{"compound": "B1 MgO (100)/cubic BaSnO3 (100) junction", "method": "r2SCAN+rVV10", "ideal work of separation (W_sep) [J/m²]": 2.32, "minimum distance across the interface d_min [Å]": 2.12, "interface dipole (ID) [eV]": -0.522}
{"compound": "a-Ga2O3–4H-SiC interface", "method": "r2SCAN with hybrid band edges", "remark": "a learned potential made the glass; this method failed a lab check: barrier for electrons", "conduction band offset (Ga2O3 relative to 4H-SiC) [eV]": -1.01, "expt.": "the interface of SiC with Ga2O3 (amorphous): conduction band offset = 0.89 eV (SiC's edge is the higher, amorphous Ga2O3 with 6H-SiC, by PVD, XPS Kraut method)"}
{"compound": "Si0.75Ge0.25/Si0.9375Ge0.0625 heterostructure on a (001) Ge substrate", "method": "HSE06 with spin–orbit coupling", "conduction band offset (Si0.9375Ge0.0625 relative to Si0.75Ge0.25) [eV]": -0.151, "valence band offset (Si0.75Ge0.25 relative to Si0.9375Ge0.0625) [eV]": 0.0824, "calculated Eg(Si0.75Ge0.25) [eV]": 0.537, "calculated Eg(Si0.9375Ge0.0625) [eV]": 0.468}
{"compound": "tetragonal AgInS2 (101)/zircon-type ZrSiO4 (100) heterojunction", "method": "r2SCAN+rVV10 with HSE06 band edges", "valence band offset (AgInS2 relative to ZrSiO4) [eV]": 2.95, "conduction band offset (AgInS2 relative to ZrSiO4) [eV]": -2.08}
{"compound": "orthorhombic Hf3AlN (001)/cubic ThO2 (111)", "method": "r2SCAN+rVV10 with HSE06 band edges", "remark": "this method failed a lab check: a barrier's change between two metals on one substrate", "ΦBn [eV]": 1.46, "ΦBp [eV]": 4.57}
{"compound": "cubic BaMoO3 (100)/tetragonal Cu2CdSiTe4 (001)", "method": "r2SCAN+rVV10 with HSE06 band edges", "remark": "this method failed a lab check: a barrier's change between two metals on one substrate", "ΦBn [eV]": 0.381, "ΦBp [eV]": 0.758}
{"compound": "Hg0.3125Mg0.6875Te/MgTe heterostructure on a (001) Hg0.625Zn0.375Te substrate", "method": "HSE06 with spin–orbit coupling", "conduction band offset (MgTe relative to Hg0.3125Mg0.6875Te) [eV]": 0.921, "valence band offset (Hg0.3125Mg0.6875Te relative to MgTe) [eV]": 0.467, "calculated Eg(Hg0.3125Mg0.6875Te) [eV]": 1.63, "calculated Eg(MgTe) [eV]": 3.02}
{"compound": "P41212 TeO2(110) on P2/c LuTaO4(010)", "method": "r2SCAN+rVV10", "ideal work of separation (W_sep) [J/m²]": 0.568, "minimum distance across the interface d_min [Å]": 2.16, "interface dipole (ID) [eV]": -1.36}
{"compound": "rhombohedral Sr2NBr (10-11)/tetragonal CuGaS2 (110) junction", "method": "r2SCAN+rVV10", "ideal work of separation (W_sep) [J/m²]": 0.477, "minimum distance across the interface d_min [Å]": 2.40, "interface dipole (ID) [eV]": -0.662}
{"compound": "P63/mmc C(0001) on Pm-3m BaSnO3(100)", "method": "r2SCAN+rVV10 with HSE06 band edges", "remark": "this method failed a lab check: a barrier's change between two metals on one substrate", "ΦBn [eV]": 0.749, "ΦBp [eV]": 1.84}
{"compound": "tetragonal CaHI (001)/cubic NaBr (100) heterojunction", "method": "r2SCAN+rVV10 with HSE06 band edges", "valence band offset (CaHI relative to NaBr) [eV]": 0.0734, "conduction band offset (CaHI relative to NaBr) [eV]": -1.35}
{"compound": "anti-CdI2-type ditantalum carbide", "method": "r2SCAN+rVV10", "enthalpy of formation [eV per atom]": -0.72, "expt.": "formation enthalpy = -197.5 kJ/mol (298 K)"}
{"compound": "interface between Ta and InAlP2 (001)", "method": "DFT (r2SCAN)", "interface energy [J/m²]": 0.157}
{"compound": "orthorhombic Cr3C2 (001)/cubic CdS (110) junction", "method": "r2SCAN+rVV10", "minimum distance across the interface d_min [Å]": 2.19, "interface dipole (ID) [eV]": 0.314}
{"compound": "a-SiO2/a-HfO2 (oxide layer: 75% Rb + 25% Ta)", "method": "DFT (r2SCAN)", "remark": "a learned potential made the glass", "shift in threshold voltage [V]": -1.51, "thickness added by the inserted layer [Å]": 3.03, "energy per cation with respect to the bulk crystalline oxide [eV]": -1.53}
{"compound": "B1 LiH (100)/cubic GaAs (100) junction", "method": "r2SCAN+rVV10", "ideal work of separation (W_sep) [J/m²]": 0.571, "minimum distance across the interface d_min [Å]": 1.80, "interface dipole (ID) [eV]": -1.42}
{"compound": "N-terminated TaN (10−12) (tungsten carbide structure) with a Cu (111) overlayer", "method": "r2SCAN+rVV10", "separation work [J/m²]": 2.02, "adhesion work (no more than twice the surface energy of the metal) [J/m²]": 2.02, "contact angle (CA) [degrees]": 84.8, "interfacial separation [Å]": 1.56}
{"compound": "a-SiO2/a-HfO2 (oxide layer: 50% Ba + 50% U)", "method": "DFT (r2SCAN)", "remark": "a learned potential made the glass", "thickness added by the inserted layer [Å]": 3.56, "energy per cation with respect to the bulk crystalline oxide [eV]": -0.879}
{"compound": "monolayer GeI2 stacked on monolayer PtSSe", "method": "r2SCAN+rVV10 with HSE06 band edges", "conduction band offset (GeI2 relative to PtSSe) [eV]": 0.274}
{"compound": "Ti3ZnB4", "space_group": "P-6m2, hexagonal", "method": "DFT (r2SCAN)", "magnetic moment per atom [μB per atom]": 0.00}
{"compound": "tetragonal TiAlN2 (110) [rock salt (100)]/orthorhombic Sb2Se3 (101) junction, coincidence cell 2", "method": "r2SCAN+rVV10", "remark": "this method failed a lab check: work of separation", "ideal work of separation (W_sep) [J/m²]": 0.867}
{"compound": "orthorhombic SrNb6O16 (010)/tetragonal BaO2 (001) heterojunction", "method": "r2SCAN+rVV10 with HSE06 band edges", "valence band offset (SrNb6O16 relative to BaO2) [eV]": -1.39, "conduction band offset (SrNb6O16 relative to BaO2) [eV]": -2.11}
{"compound": "P42/mnm MoO2(001) on I4/m Nb5Se4(110)", "method": "r2SCAN+rVV10", "ideal work of separation (W_sep) [J/m²]": 1.48, "minimum distance across the interface d_min [Å]": 2.05, "work function difference (MoO2 minus Nb5Se4) [eV]": 0.741}
{"compound": "Hf2TcIn", "space_group": "P4/mmm, tetragonal", "method": "DFT (r2SCAN)", "enthalpy of formation [eV per atom]": -0.46}
{"compound": "PbSnO3/SrZr0.75Ti0.25O3 heterostructure on a (001) PbSnO3 substrate", "method": "a dielectric-dependent hybrid with spin–orbit coupling", "valence band offset (PbSnO3 relative to SrZr0.75Ti0.25O3) [eV]": 0.839, "calculated Eg(PbSnO3) [eV]": 3.00, "calculated Eg(SrZr0.75Ti0.25O3) [eV]": 4.69}
{"compound": "monoclinic BiVO4 (010)/SiO2 (001) (P4_12_12) heterojunction", "method": "r2SCAN+rVV10 with HSE06 band edges", "valence band offset (BiVO4 relative to SiO2) [eV]": 1.28, "conduction band offset (BiVO4 relative to SiO2) [eV]": -3.14}
{"compound": "Pnma SrNbO3(010) on P63/mmc MoSe2(0001)", "method": "r2SCAN+rVV10", "minimum distance across the interface d_min [Å]": 3.16, "interface dipole (ID) [eV]": -2.08}
{"compound": "orthorhombic perovskite BaPbO3 (121)/cubic BaF2 (110) heterojunction", "method": "r2SCAN+rVV10 with HSE06 band edges", "valence band offset (BaPbO3 relative to BaF2) [eV]": 3.07, "conduction band offset (BaPbO3 relative to BaF2) [eV]": -5.25}
{"compound": "Fd-3m Si(100) on R-3m NaN3(01-12)", "method": "r2SCAN+rVV10 with HSE06 band edges", "valence band offset (Si relative to NaN3) [eV]": 3.04, "conduction band offset (Si relative to NaN3) [eV]": -1.08}
{"compound": "Fm-3m PbSe(111) on R-3m Sb2Te3(0001)", "method": "r2SCAN+rVV10", "ideal work of separation (W_sep) [J/m²]": 0.320, "minimum distance across the interface d_min [Å]": 3.54, "interface dipole (ID) [eV]": -0.171}
{"compound": "B35 CoSn (0001)/half-Heusler YNiSb (110) junction", "method": "r2SCAN+rVV10", "minimum distance across the interface d_min [Å]": 2.38, "interface dipole (ID) [eV]": 1.16}
{"compound": "monoclinic Pb2O3 (100)/tetragonal BaTiO3 (110) heterojunction", "method": "r2SCAN+rVV10 with HSE06 band edges", "valence band offset (Pb2O3 relative to BaTiO3) [eV]": 1.21, "conduction band offset (Pb2O3 relative to BaTiO3) [eV]": -0.0874}